Within HSE06, As3Ga5In2P4 [Cm, monoclinic] is found to have an effective mass of electrons of 0.08 m0.